First-principles data

Re interstitial in a-Ta36Si14N50, starting positions at the largest voids, after relaxation, mean over sites by PBEsol on r2SCAN geometries (remark: not checked against measurements; a learned potential made the glass; the glass settled further at some sites; an estimate, as the glass settled further at some sites) => E_sol vs. bulk Re 0.87 eV
Bi interstitial in a-Zr41Si11N48, starting positions at the largest voids, after relaxation, mean over sites by PBEsol on r2SCAN geometries (remark: not checked against measurements; a learned potential made the glass) => E_sol vs. bulk Bi 1.11 eV
OsAl intermetallic (space group Pm-3m), Sb substitutional on Os, Δμi ≤ 0 and vacancy E_f ≥ 0 as the only bounds on the rich limits, no limits from other compounds by PBEsol on r2SCAN geometries (remark: not checked against measurements) => heat of solution of bulk antimony at the Os-rich limit 1.59 eV, heat of solution of bulk antimony at the Al-rich limit 0.89 eV
TiB2 (titanium diboride) (space group P6/mmm), Ga substitutional on B by optB86b-vdW on r2SCAN geometries (remark: not checked against measurements; may not be converged with the cell's size) => defect formation energy of dissolved Ga, chemical potentials fixed by bulk Ga and bulk B 4.14 eV
RhAl (space group Pm-3m), P trapped at a vacancy of Al, P next to 8 Rh and 6 Al, including the vacancy's formation, P taken from PH3 with release of H2, removed Al referred to the pure element by PBEsol on rescaled r2SCAN geometries (remark: not checked against measurements) => energy of solution ΔE_sol (ZPE not included) 2.21 eV, solution energy including r2SCAN zero-point energy 2.02 eV
IrSi (iridium monosilicide) (space group Pnma), Zr substitutional on Ir, Δμi ≤ 0 and vacancy E_f ≥ 0 as the only bounds on the rich limits, no limits from other compounds by RPBE on r2SCAN geometries (remark: not checked against measurements; may not be converged with the cell's size) => heat of solution of bulk zirconium at the Ir-rich limit 0.41 eV, heat of solution of bulk zirconium at the Si-rich limit -0.92 eV
Mo3Al (space group Pm-3n), B trapped at a vacancy of Al, B next to 12 Mo, including the vacancy's formation, B taken from B2H6 with release of H2, removed Al referred to the pure element by PBEsol on rescaled r2SCAN geometries (remark: not checked against measurements) => energy of solution ΔE_sol (ZPE not included) 1.74 eV, solution energy including r2SCAN zero-point energy 1.34 eV
Mo interstitial in a-GeS2, charge state +2, EF at midgap, averaged over the lowest-energy site of each cell by r2SCAN+rVV10 on r2SCAN geometries (remark: not checked against measurements; a learned potential made the glass; the guest binds to a flaw of the glass in some cells; charge or spin leaves the guest in some cells; an electronic state is unsure) => E_sol vs. bulk Mo 1.20 eV, incorporation energy relative to an isolated Mo atom -4.79 eV
WN (tungsten mononitride) (space group Pm-3m), Sc substitutional on W, Δμi ≤ 0 and vacancy E_f ≥ 0 as the only bounds on the rich limits, no limits from other compounds by optB86b-vdW on r2SCAN geometries (remark: not checked against measurements) => heat of solution of bulk scandium at the W-rich limit -0.74 eV, heat of solution of bulk scandium at the N-rich limit -1.83 eV
HfN (hafnium(III) nitride) (space group Fm-3m), Bi substitutional on N by optB86b-vdW on r2SCAN geometries (remark: not checked against measurements) => Bi impurity formation energy, referenced to bulk Bi and N2 12.19 eV
AuAl2 (gold dialuminide) (space group Fm-3m), Cu substitutional on Al by PBEsol on r2SCAN geometries (remark: not checked against measurements) => defect formation energy of dissolved Cu, chemical potentials fixed by bulk Cu and bulk Al 1.00 eV
added Ti atom in a-SiN:H (H content 20 at.%), charge state +2, EF at midgap, averaged over the lowest-energy site of each cell by r2SCAN meta-GGA (remark: not checked against measurements; the glass is a bond-switching model) => E_sol vs. bulk Ti 0.78 eV, incorporation energy relative to an isolated Ti atom -3.86 eV